When Ti2CoRuSi2 (space group R3m) is calculated with PBEsol, the ΔEf is -0.39 eV per atom. When trigonal Ag2ZnC2O6 (space group P-3) is calculated with r2SCAN (remark: doubtful: it includes the strain energy of another functional's geometry), the ΔEf is -1.11 eV per atom. When trigonal YCa2Se3 (space group P-3m1) is calculated with TM, the ΔEf is -2.02 eV per atom. When orthorhombic Au3PSe4 (space group Pmn21) is calculated with optB88-vdW (remark: doubtful: it includes the strain energy of another functional's geometry), the ΔEf is 0.09 eV per atom.